First-principles data

Q: What does r²SCAN with HSE06 band edges give for N_Si in SrMgSi (Pnma)?
A: The no. of unpaired e⁻ (charge +1) is 0.00 and the no. of unpaired e⁻ (charge 0) is 1.

Q: What does DFT-HSE06 give for Cu_In in CuInGeSe4 (I-4)?
A: The (-/2-) charge transition level above the VBM is 0.99 eV and the (-/2-) charge transition level below the CBM is 0.75 eV.

Q: What does DFT-HSE06 give for Sr_Cs in cesium hexafluorohafnate (Cs2HfF6) (P-3m1) (remark: further charges may be stable)?
A: The (+/0) charge transition level above the VBM is 8.85 eV and the (+/0) charge transition level below the CBM is 0.72 eV.

Q: What does r²SCAN+rVV10 with HSE06 band edges give for P_S in CsTmS2 (R-3m) (remark: 4f levels left out)?
A: The (3+/2+) charge transition level above the VBM is 0.44 eV, the (3+/2+) charge transition level below the CBM is 2.57 eV, the (2+/+) charge transition level above the VBM is 0.61 eV, the (2+/+) charge transition level below the CBM is 2.39 eV, the (+/0) charge transition level above the VBM is 0.84 eV and the (+/0) charge transition level below the CBM is 2.17 eV.

Q: What does r²SCAN with HSE06 band edges give for Vac_O in bromellite (beryllium oxide) (remark: further charges may be stable)?
A: The no. of unpaired e⁻ (charge +2) is 0.00, the no. of unpaired e⁻ (charge +1) is 1, the no. of unpaired e⁻ (charge 0) is 0.00 and the no. of unpaired e⁻ (charge -2) is 0.00.

Q: What does r²SCAN+rVV10 give for SrSbSe2F(111) surface (P4/nmm) (terminated by half a layer of F over SbSe)?
A: The surface relaxation Δz of the outer F atoms (relative to the slab center, outward positive) is -0.21 Å.

Task: estimate the DFT-HSE06 result for Cl on O's site in Te2SO7 (Pmn21) (site 4b at 0.24 0.91 0.87) (remark: further charges may be stable).
Answer: (+/-) charge transition level above the VBM 3.25 eV and (+/-) charge transition level below the CBM 1.71 eV

Q: What does DFT-r2SCAN give for ScCrC2 (P6_3/mmc)?
A: The ΔH_f is -0.39 eV per atom.